Computed values

| Compound | Symmetry | System | Functional | Remark | Isotropic ²⁷Al HFCC [MHz] | ²⁷Al anisotropic hyperfine constant b (A∥ = a + 2b) [MHz] |
|---|---|---|---|---|---|---|
| corundum (alumina) | - | nitrogen-carbon pair (N_O–C_Al), charge +1, spin 1/2, about C1 symmetry, nucleus: Al with 5 O at 1.84 to 1.97 Å and 1 N at 2.05 Å, 2.05 Å from the atom with the most spin | DD-PBE0 on HSE06 geometries | this charge is never the stable one; the isotropic part lacks core polarization | -13.7 | 1.35 |
| aluminum nitride | - | nitrogen interstitial, charge 0, spin 1/2, about Cs symmetry, nucleus: Al with 4 N at 1.84 to 1.87 Å, 1.84 Å from the atom with the most spin | r²SCAN on HSE06 geometries | the isotropic part lacks core polarization | -23.2 | -0.63 |
| HZO | Pc, no. 7 | vacancy-aluminum pair (V_O–Al_Hf), polar orthorhombic phase, Hf and Zr in alternate (001) planes, charge +2, spin 1/2, on the O site with 2 Hf and 2 Zr at a mean 2.19 Å, about C1 symmetry, nucleus: Al with 6 O at 1.91 to 1.96 Å, part of the defect, 1.94 Å from the atom with the most spin | PBEsol on HSE06 geometries | the isotropic part lacks core polarization | -22.0 | 0.74 |
| InGaZnO4 | P2/m | Al on Ga's site next to interstitial F, Ga and Zn ordered in rows, charge +2, spin 3/2, about C1 symmetry, nucleus: Al with 5 O at 1.82 to 1.96 Å and 1 F at 1.84 Å, part of the defect, 1.96 Å from the atom with the most spin | PBEsol on HSE06 geometries | the isotropic part lacks core polarization | -7.67 | 0.42 |